Simulation summary

crystal & space group & theory & result \\
\hline
Al$_2$C$_2$OSr$_2$ & R$\bar{3}$m & r2SCAN & modulus of elasticity in shear 90 GPa; Young's modulus (Y) 214 GPa \\
Ge$_5$Na$_3$O$_{14}$Sb & P321 & r2SCAN & crystallographic density D$_x$ 4.41 g/cm^3; formation energy with respect to competing phases 33 meV atom⁻¹; cohesive energy (E$_{coh}$) 4.66 eV/atom \\